DFT results

At the harmonic transition-state theory on rev-vdW-DF2 level, the reaction Ir(MeCp)(chd)* + O* → Ir(chd)* + cyclo[C(CH3)(O)CHCHCHCH]* on Ir(111) (chd: 1,3-cyclohexadiene) (remark: this method missed its lab check on barriers; the path may rise further; only an estimate, as no saddle converged) shows a log10 of the forward rate coefficient in s⁻¹ per surface site at 200 °C, for unit coverages of the reactants of 6.5, a log10 of the forward rate coefficient in s⁻¹ per surface site at 300 °C, for unit coverages of the reactants of 7.6, a log10 of the forward rate coefficient in s⁻¹ per surface site at 400 °C, for unit coverages of the reactants of 8.4 and a log10 of the site-normalized backward rate constant in s⁻¹ at unit coverages, 300 °C of -13.9. According to harmonic transition-state theory on RPBE//rev-vdW-DF2, the Rh(111) surface reaction *Rh(acac)3 → *Rh(acac)2 + *acac (acac: acetylacetonate) (remark: only an estimate, as no saddle converged; the reactant is unbound in this method, so this means little) has a decadic logarithm of the forward rate coefficient in s⁻¹ at 200 °C of 4.8, a decadic logarithm of the forward rate coefficient in s⁻¹ at 300 °C of 6.4 and a decadic logarithm of the forward rate coefficient in s⁻¹ at 400 °C of 7.4. According to harmonic transition-state theory on optB88-vdW//rev-vdW-DF2, SiH₂F₂_ad → SiHF₂_ad + H_ad on TiSi₂(021) (C49 phase, Si termination, axes b > c > a) (remark: the same calculation in rev-vdW-DF2 missed its lab check on barriers) has a decadic logarithm of the forward rate coefficient in s⁻¹ at 200 °C of 11.7, a decadic logarithm of the forward rate coefficient in s⁻¹ at 300 °C of 11.8, a decadic logarithm of the forward rate coefficient in s⁻¹ at 400 °C of 11.9, a log10 of the site-normalized backward rate constant in s⁻¹ at unit coverages, 300 °C of 4.9 and a log10 of the reactive sticking coefficient at 300 °C of -2.5. According to harmonic transition-state theory on RPBE//rev-vdW-DF2, SiN* → N* + Si* on Ru(0001) has a decadic logarithm of the forward rate coefficient in s⁻¹ at 200 °C of 9.0, a decadic logarithm of the forward rate coefficient in s⁻¹ at 300 °C of 9.6, a decadic logarithm of the forward rate coefficient in s⁻¹ at 400 °C of 10.0 and a log10 of the site-normalized backward rate constant in s⁻¹ at unit coverages, 300 °C of 5.5. According to harmonic transition-state theory on rev-vdW-DF2, the conversion of adsorbed CHCHCCHO and adsorbed oxygen into adsorbed CHCHCCO and adsorbed OH on Cu(111) (remark: this method missed its lab check on barriers) has a log10 of the forward rate coefficient in s⁻¹ per surface site at 200 °C, for unit coverages of the reactants of -0.2, a log10 of the forward rate coefficient in s⁻¹ per surface site at 300 °C, for unit coverages of the reactants of 2.2, a log10 of the forward rate coefficient in s⁻¹ per surface site at 400 °C, for unit coverages of the reactants of 3.9 and a log10 of the site-normalized backward rate constant in s⁻¹ at unit coverages, 300 °C of -0.9. According to harmonic transition-state theory on rev-vdW-DF2, the reaction AlCpCl* → AlCl* + (Cp)* on Al-terminated Al3Ti(110) (remark: this method missed its lab check on barriers) has a decadic logarithm of the forward rate coefficient in s⁻¹ at 200 °C of 6.7, a decadic logarithm of the forward rate coefficient in s⁻¹ at 300 °C of 7.8, a decadic logarithm of the forward rate coefficient in s⁻¹ at 400 °C of 8.6 and a log10 of the site-normalized backward rate constant in s⁻¹ at unit coverages, 300 °C of 10.5. According to harmonic transition-state theory on RPBE//rev-vdW-DF2, SiFN(CH₃)₂* → N(CH₃)₂* + SiF* on Si-terminated RhSi(011) (MnP type, lattice parameters b < a < c) has a decadic logarithm of the forward rate coefficient in s⁻¹ at 200 °C of 9.0, a decadic logarithm of the forward rate coefficient in s⁻¹ at 300 °C of 9.8 and a decadic logarithm of the forward rate coefficient in s⁻¹ at 400 °C of 10.4. According to harmonic transition-state theory on optB88-vdW//rev-vdW-DF2, the surface reaction CH₃CH(CH₂)CH₃* → CH₃C(CH₂)CH₃* + H* on the Al-terminated γ-TiAl(110) surface (remark: the same calculation in rev-vdW-DF2 missed its lab check on barriers) has a decadic logarithm of the forward rate coefficient in s⁻¹ at 200 °C of 4.1, a decadic logarithm of the forward rate coefficient in s⁻¹ at 300 °C of 5.6, a decadic logarithm of the forward rate coefficient in s⁻¹ at 400 °C of 6.7 and a log10 of the site-normalized backward rate constant in s⁻¹ at unit coverages, 300 °C of 2.9. According to harmonic transition-state theory on r²SCAN+rVV10//rev-vdW-DF2, the reaction N(CH3)2* + H2O* → HN(CH3)2* + OH* on Mo(321) (remark: the same calculation in rev-vdW-DF2 missed its lab check on barriers) has a log10 of the forward rate coefficient in s⁻¹ per surface site at 200 °C, for unit coverages of the reactants of 7.2, a log10 of the forward rate coefficient in s⁻¹ per surface site at 300 °C, for unit coverages of the reactants of 8.1, a log10 of the forward rate coefficient in s⁻¹ per surface site at 400 °C, for unit coverages of the reactants of 8.6 and a log10 of the site-normalized backward rate constant in s⁻¹ at unit coverages, 300 °C of 3.9. According to harmonic transition-state theory on r²SCAN+rVV10//rev-vdW-DF2, the surface dissociation step HN(CH₃)₂* + * → N(CH₃)₂* + H* on Co/Si-terminated CoSi(100) (remark: the same calculation in rev-vdW-DF2 missed its lab check on barriers; the slab's lower magnetic state isn't used) has a decadic logarithm of the forward rate coefficient in s⁻¹ at 200 °C of 2.0, a decadic logarithm of the forward rate coefficient in s⁻¹ at 300 °C of 3.9, a decadic logarithm of the forward rate coefficient in s⁻¹ at 400 °C of 5.2, a log10 of the site-normalized backward rate constant in s⁻¹ at unit coverages, 300 °C of 4.3 and a log10 of the reactive sticking coefficient at 300 °C of -0.2. At the harmonic transition-state theory on optB88-vdW//rev-vdW-DF2 level, the reaction H2* + Cl* → HCl* + H* on Al-terminated θ-CuAl2(001) precovered with 9.6 Cl per nm² (1.46 nm² cell) (remark: the same calculation in rev-vdW-DF2 missed its lab check on clean surfaces' barriers; the surface itself rearranges; an adsorbed state may be short-lived; the layer has a lower arrangement that the search missed; the barrier may be too high, as the path starts above the reactants' lowest state; may include a further rebuilding of the surface) shows a log10 of the forward rate coefficient in s⁻¹ per surface site at 200 °C, for unit coverages of the reactants of -7.5, a log10 of the forward rate coefficient in s⁻¹ per surface site at 300 °C, for unit coverages of the reactants of -4.5 and a log10 of the forward rate coefficient in s⁻¹ per surface site at 400 °C, for unit coverages of the reactants of -2.5. At the harmonic transition-state theory on rev-vdW-DF2 level, the elementary step CH₃NH₂* → CH₃NH* + H* on the Si-terminated (011) surface of PtSi (axes b < a < c) (remark: this method missed its lab check on barriers) shows a decadic logarithm of the forward rate coefficient in s⁻¹ at 200 °C of 4.9, a decadic logarithm of the forward rate coefficient in s⁻¹ at 300 °C of 6.3, a decadic logarithm of the forward rate coefficient in s⁻¹ at 400 °C of 7.3, a log10 of the site-normalized backward rate constant in s⁻¹ at unit coverages, 300 °C of 0.1 and a log10 of the reactive sticking coefficient at 300 °C of 0.0. According to harmonic transition-state theory on r²SCAN+rVV10//rev-vdW-DF2, the reaction Ti(NH3)F4* → Ti(NH2)F4* + H* on N/Ti-terminated TiN(100) (remark: the same calculation in rev-vdW-DF2 missed its lab check on barriers) has a decadic logarithm of the forward rate coefficient in s⁻¹ at 200 °C of -2.7, a decadic logarithm of the forward rate coefficient in s⁻¹ at 300 °C of -0.2, a decadic logarithm of the forward rate coefficient in s⁻¹ at 400 °C of 1.5 and a log10 of the site-normalized backward rate constant in s⁻¹ at unit coverages, 300 °C of 1.9. According to harmonic transition-state theory on optB88-vdW//rev-vdW-DF2, the reaction MoN* → Mo* + N* on Mo/N-terminated β-Mo2N(001) (remark: the same calculation in rev-vdW-DF2 missed its lab check on barriers; the saddle has no imaginary mode on a rigid slab; the barrier may be too low, as DFT didn't follow the whole path) has a decadic logarithm of the forward rate coefficient in s⁻¹ at 200 °C of 1.4, a decadic logarithm of the forward rate coefficient in s⁻¹ at 300 °C of 3.4, a decadic logarithm of the forward rate coefficient in s⁻¹ at 400 °C of 4.8 and a log10 of the site-normalized backward rate constant in s⁻¹ at unit coverages, 300 °C of 4.9. At the harmonic transition-state theory on r²SCAN+rVV10//rev-vdW-DF2 level, the reaction HI* + O* → OH* + I* on Ni/Si-terminated NiSi(010) (axes b < a < c) (remark: the same calculation in rev-vdW-DF2 missed its lab check on barriers; a lower minimum lies just before the saddle) shows a log10 of the forward rate coefficient in s⁻¹ per surface site at 200 °C, for unit coverages of the reactants of 11.5, a log10 of the forward rate coefficient in s⁻¹ per surface site at 300 °C, for unit coverages of the reactants of 11.6 and a log10 of the forward rate coefficient in s⁻¹ per surface site at 400 °C, for unit coverages of the reactants of 11.7.